Computed values

compound; system; functional; remark; net number of Rh atoms deposited per unit area per cycle at 200 °C [atoms/nm²]
thermal ALD of Rh on Rh(111) from [RhCl(CO)2]2, then (CH3)2NNH2; doses: 10 Pa for 2 s then 100 Pa for 10 s, with 5 s purges; a mean-field microkinetic model on r2SCAN+rVV10//rev-vdW-DF2 (worse than guessing on published processes); "this model missed its lab check; the model has no sink for the precursor's carbon, so any that stays limits growth; the slab's lower magnetic state isn't used; no growth of Rh; that may be false, as this functional puts deposition too far uphill"; 0.00